Simulation summary

* Ru diffusion along the Σ11 (113)[1$\bar{1}$0] symmetric tilt grain boundary in fcc Rh: r2SCAN (remark: this method missed its lab check; not relaxed in its magnetic state) Ru_Rh–V_Rh pair migration barrier along [33$\bar{2}$] 1.97 eV